DFT results

According to HSE06 hybrid DFT, AgCo2CuTi2W2 in Pm (1:1 superlattice) has an electronic density of states near the Fermi level (within about 0.4 eV) of 0.481 states/eV per atom.